Computed values

Calculations on the Fe(i) defect in corundum (Al2O3) (charge +3, spin 1/2, about Ci symmetry, nucleus: Al with 6 O at 1.80 to 2.10 Å, 2.85 Å from the atom with the most spin, mean of 2 alike, the higher in isotropic coupling's size of 2 such) with HSE06 yield an aluminum-27 nuclear quadrupole coupling eQV_zz/h of -3.06 MHz, a quadrupole asymmetry parameter of 0.60, an atomic spin population (Voronoi partitioning) of 0.002 electrons, an integrated s spin density inside the atomic PAW sphere of 0.001 electrons and a local p-channel spin population (PAW-sphere projection) of 0.001 electrons. Calculations on the N(i) defect in AlN (aluminum nitride) (charge 0, spin 1/2, about Cs symmetry, nucleus: Al with 4 N at 1.84 to 1.88 Å, 2.56 Å from the atom with the most spin, mean of 2 alike) with r2SCAN on HSE06 geometries yield an aluminum-27 nuclear quadrupole coupling eQV_zz/h of 8.04 MHz and an atomic spin population (Voronoi partitioning) of 0.022 electrons.